Calculated properties

At the r²SCAN level, Sc6Mo7 (R-3m) shows a mean Bader basin volume (Sc) of 13.0 Å³ and a mean Bader basin volume (Mo) of 24.0 Å³. At the r²SCAN level, Mg3Ni2Ir3B (P-62m) shows a mean Bader basin volume (Mg) of 4.9 Å³, a mean Bader basin volume (Ni) of 16.0 Å³, a mean Bader basin volume (Ir) of 21.2 Å³ and a mean Bader basin volume (B) of 6.7 Å³. According to r²SCAN, Y3Ag2In4 (C2/m) has a mean Bader basin volume (Y) of 17.8 Å³, a mean Bader basin volume (Ag) of 26.2 Å³ and a mean Bader basin volume (In) of 28.0 Å³. At the r²SCAN level, Sr2IrZn3Ge4 (P-4m2) shows a mean Bader basin volume (Sr) of 18.4 Å³, a mean Bader basin volume (Ir) of 24.8 Å³, a mean Bader basin volume (Zn) of 16.3 Å³ and a mean Bader basin volume (Ge) of 21.8 Å³. According to r²SCAN, Zr2Nb4Au3C3 (C2/c) has a mean Bader basin volume (Zr) of 13.4 Å³, a mean Bader basin volume (Nb) of 13.1 Å³, a mean Bader basin volume (Au) of 23.6 Å³ and a mean Bader basin volume (C) of 12.3 Å³. According to r²SCAN, DyNiGe3 (Cmmm) has a mean Bader basin volume (Dy) of 16.6 Å³, a mean Bader basin volume (Ni) of 14.0 Å³ and a mean Bader basin volume (Ge) of 19.4 Å³. At the r²SCAN level, ZnIn2Ga (R3m) shows a mean Bader basin volume (Zn) of 17.6 Å³, a mean Bader basin volume (In) of 26.2 Å³ and a mean Bader basin volume (Ga) of 20.3 Å³. At the r2SCAN+rVV10 level, Ba5P5I3 (C2/m) shows a mean Bader basin volume (Ba) of 28.5 Å³, a mean Bader basin volume (P) of 31.2 Å³ and a mean Bader basin volume (I) of 52.3 Å³.